Co4 Ge6 Si1 Sn1 (Cm) | TASK | DOS within ~0.4 eV of EF: 0.393 states/eV per atom
AuAg2SiSe4 (I-42m) | r2SCAN | DOS within ~0.4 eV of EF: 0.470 states/eV per atom
Mo1 Nb2 S8 W1 (Pm), Sb incorporated on the Nb sublattice (Sb_Nb) (site 1 of 2), site fraction 1/4 | OFR2 | DOS within ~0.4 eV of EF: 0.370 states/eV per atom
As4 La2 Mn1 Pt3 (P-4m2) | r2SCAN (remark: not the ground state) | DOS within ~0.4 eV of EF: 0.362 states/eV per atom | spin polarization around the Fermi energy: -19.15 % | largest atomic spin magnetic moment: 3.873 Bohr magnetons